Calculated properties

Task: estimate the HSE06+D3 result for C7H6N2 in P21 (at 1.5 GPa) (remark: doubtful).
Answer: directionally averaged hole effective mass (harmonic mean) 4.614 m0

Task: estimate the r2SCAN result for Al3GaP4S12Se4 in P1 (+1% biaxial strain in the (001) plane, other dimensions held).
Answer: directionally averaged hole effective mass (harmonic mean) 1.003 m0, strain energy 0.831 meV/atom and average in-plane normal stress (+ tensile, − compressive) 0.650 GPa

Q: What does rVV10 give for C2H6Se6 in P21/c?
A: The directionally averaged hole effective mass (harmonic mean) is 1.745 m0.

Task: estimate the r2SCAN+D4 result for C8O4S2 in Pnnm (on the lattice of C8O4Se2).
Answer: directionally averaged hole effective mass (harmonic mean) 1.599 m0

Q: What does r2SCAN+D3(BJ) give for SO2 in Aea2 (at 1 GPa)?
A: The directionally averaged hole effective mass (harmonic mean) is 1.691 m0.

Q: What does PBEsol give for ordered CdPb2Se1.5S1.5 in P1 (remark: doubtful)?
A: The directionally averaged hole effective mass (harmonic mean) is 0.274 m0.

Q: What does rev-vdW-DF2 give for HfS3 in P21/m (+1.5% uniaxial strain along [100])?
A: The directionally averaged hole effective mass (harmonic mean) is 0.647 m0, the strain energy is 1.401 meV/atom and the uniaxial stress (tension positive) is 1.565 GPa.

Task: estimate the rSCAN result for Ba3ZnO4 in Amm2 (remark: doubtful).
Answer: directionally averaged hole effective mass (harmonic mean) 2.171 m0

Task: estimate the LDA result for ZrSnSe2S2 in P-4 (at 6 GPa) (remark: doubtful).
Answer: directionally averaged hole effective mass (harmonic mean) 0.794 m0

Task: estimate the PBEsol result for ordered CuAlSeTe0.5S0.5 in P1.
Answer: directionally averaged hole effective mass (harmonic mean) 0.337 m0

Task: estimate the PBEsol result for Na3BrI2 in P1 (P1 order with 50% unlike pairs) (remark: doubtful).
Answer: directionally averaged hole effective mass (harmonic mean) 1.362 m0

Task: estimate the PBEsol result for elpasolite Cs2NaYBr6 in Fm-3m (+1.6% biaxial strain in the (001) plane) (remark: doubtful).
Answer: directionally averaged hole effective mass (harmonic mean) 1.359 m0